Computed values

Formula, System, Method, E_strain [meV atom⁻¹], Shearing stress (τ) [GPa]
cubic trivanadium silicide, +1.5% shear strain between [110] and [001], MACE-MPA-0 (machine-learned potential), 0.661, 1.114